Simulation summary

r2SCAN+rVV10 run on hydroxylated α-cristobalite SiO₂(101) (single silanols, 4.9 OH/nm²), C atom (in C4H11NSi; bonded to 3 H and N) of the adsorbed product of the step O-SiMe2(NMe2)* + H → O-SiMe2(NMeCH2)* + H2 (earlier: SiMe2(NMe2)2 binds at O-H and loses NMe2 as HNMe2), adsorption density 0.61 nm⁻² (remark: the product may have lower forms) finished: bond length C-H = 1.09 Å, bond length C-N = 1.47 Å, height above the adsorbate-free surface's top heavy atom = 1.7 Å
r2SCAN+rVV10 run on hydroxylated m-HfO₂(1̄11) slab with 2.3 singly coordinated and 2.3 bridge-bonded OH groups per nm² of surface, C atom (bonded to 2 H, C and Ga; one of 2 alike) of intact adsorbed GaEt3, adsorption density 0.76 nm⁻² finished: bond length C-H = 1.10 Å, bond length C-C = 1.53 Å, bond length C-Ga = 1.99 Å, height above the adsorbate-free surface's top heavy atom = 2.7 Å
r2SCAN+rVV10 run on Ir(111) slab with a p(2×2) array of O adatoms in threefold fcc positions (¼ monolayer), C atom (bonded to H, C and N, and to O of the surface) of intact adsorbed pyrrole, adsorption density 0.98 nm⁻² (remark: a bond of the surface opens) finished: bond length C-H = 1.10 Å, bond length C-C = 1.54 Å, bond length C-N = 1.56 Å, bond length C-O (to the surface) = 1.34 Å, height above the adsorbate-free surface's top heavy atom = 1.3 Å
r2SCAN+rVV10 run on Ru(0001), with a quarter layer of O in hcp hollows (2×2), C atom (bonded to 2 H, O and C) of intact adsorbed BuOH, coverage 0.99 per nm² finished: bond length C-H = 1.09 Å, bond length C-O = 1.46 Å, bond length C-C = 1.51 Å, height above the adsorbate-free surface's top heavy atom = 2.1 Å
r2SCAN+rVV10 run on hydroxylated α-Al₂O₃(0001) surface with 15.3 bridging OH groups per nm², C atom (in CH3O3S, which has no bond to the surface; bonded to 3 H and S) of reacted MeSO3H (split into CH3O3S (with no bond to the surface) and H (on O)), adsorption density 0.73 nm⁻² (remark: other products may be lower) finished: bond length C-H = 1.09 Å, bond length C-S = 1.77 Å, height above the adsorbate-free surface's top heavy atom = 4.7 Å